r²SCAN+rVV10, against HSE06's band edges run on α-BeCl2 [Ibam], Be-site Li finished: depth of the impurity acceptor level above the top of the valence band = 2.64 eV, deepest defect level measured from the nearest band edge = 2.64 eV
DFT-r2SCAN run on PdPbSn [Cmce], (111) surface (remark: perhaps lowered by a distortion) finished: surface energy γ = 0.50 J/m²
r²SCANh run on NaLiSc2Hf4S12 [C2/m] finished: volume = 22.8 Å³ per atom
r²SCAN+rVV10 run on Ca3TeSe2 [Immm] finished: crystallographic density Dx = 4.03 g cm⁻³, energy above the convex hull of competing phases = 25 meV per atom, E_coh = 4.60 eV per atom